[DFT (r2SCAN)] FrLuO2 (P6_3/mmc): volumetric mass density = 9.674 g/cm³, average nearest-neighbor distance = 2.505 Å, a-axis lattice constant = 3.509 Å, unit cell dimension c = 13.84 Å, average distance from the Lu site to its 6 nearest neighbors = 2.299 Å
[DFT (r2SCAN)] Ag4PdYb (F-43m): volumetric mass density = 10.37 g/cm³, average nearest-neighbor distance = 2.871 Å, a-axis lattice constant = 7.695 Å, average distance from the Ag site to its 6 nearest neighbors = 2.720 Å
[r2SCAN+rVV10] ordered SnSe1.75S0.25 (R3m): volumetric mass density = 5.559 g/cm³, average nearest-neighbor distance = 2.670 Å, a-axis lattice constant = 7.608 Å, unit cell dimension c = 18.95 Å, mean interatomic distance between selenium and its 3 nearest neighbouring atoms = 2.707 Å, mean interatomic distance between sulfur and its 3 nearest neighbouring atoms = 2.604 Å
[DFT-PBEsol] W5TaN6 (P3m1): volumetric mass density = 13.96 g/cm³, average nearest-neighbor distance = 1.977 Å, a-axis lattice constant = 2.924 Å, unit cell dimension c = 19.03 Å, average distance from the Ta site to its 4 nearest neighbors = 2.056 Å